Q: What does HSE06 hybrid DFT give for substitutional B on the Al site in wurtzite AlN (P63mc) (net spin 1 μB at charge +1 and 0 μB at charge 0) (remark: such values missed their lab check)?
A: The effective vibrational quantum ħΩ at charge +1 along the generalized coordinate Q between charge states +1 and 0 is 48 meV, the ΔE_rel at q = 0, initial geometry q = +1 is 1.48 eV, the Huang–Rhys factor S for relaxation in charge state 0 from the geometry of charge state +1 is 20, the effective vibrational quantum ħΩ at charge 0 along the generalized coordinate Q between charge states +1 and 0 is 69 meV and the full width at half maximum of the emission band at 0 K for electron capture at charge +1 is 0.48 eV.

Task: estimate the HSE06 hybrid DFT result for substitutional S on the O site in rock-salt MgO (net spin 0 μB at charge +2 and 1 μB at charge +1) (remark: one vibration describes it poorly; such values missed their lab check).
Answer: effective vibrational quantum ħΩ at charge +2 along the generalized coordinate Q between charge states +2 and +1 71 meV, Huang–Rhys factor S for relaxation in charge state +1 from the geometry of charge state +2 94, effective vibrational quantum ħΩ at charge +1 along the generalized coordinate Q between charge states +2 and +1 35 meV and full width at half maximum of the emission band at 0 K for electron capture at charge +2 0.87 eV

Task: estimate the DD-r²SCAN result for Sc on Si's site in diamond cubic Si (Fd-3m) (net spin 1 μB at charge 0 and 0 μB at charge -1) (remark: such values missed their lab check).
Answer: effective vibrational quantum ħΩ at charge 0 along the generalized coordinate Q between charge states 0 and -1 13 meV, ΔE_rel at q = -1, initial geometry q = 0 0.21 eV, Huang–Rhys factor S for relaxation in charge state -1 from the geometry of charge state 0 14, effective vibrational quantum ħΩ at charge -1 along the generalized coordinate Q between charge states 0 and -1 15 meV and full width at half maximum of the emission band at 0 K for electron capture at charge 0 0.09 eV

Task: estimate the HSE06 hybrid DFT result for substitutional B on the Si site in alpha-quartz SiO2 (net spin 2 μB at charge +1 and 1 μB at charge 0, in a metastable form at charge 0) (remark: the same atoms are lower as another defect; such values missed their lab check).
Answer: effective vibrational quantum ħΩ at charge +1 along the generalized coordinate Q between charge states +1 and 0 29 meV, ΔE_rel at q = 0, initial geometry q = +1 1.27 eV, Huang–Rhys factor S for relaxation in charge state 0 from the geometry of charge state +1 30 and effective vibrational quantum ħΩ at charge 0 along the generalized coordinate Q between charge states +1 and 0 35 meV